DFT results

r2SCAN predicts that an As_{O} center in monoclinic HfO2 (O site in a shell of 3 Hf, mean radius 2.08 Å, charge states +7 and +6 with net moments of 0 μB and 1 μB respectively) (remark: it has rearranged away from the named sites; one charge is never the lowest (negative U); an unsure charge correction) has a configuration coordinate displacement ΔQ for the +7/+6 transition of 6.31 amu^½ Å and a maximum displacement of any atom between the q = +7 and q = +6 geometries of 0.57 Å.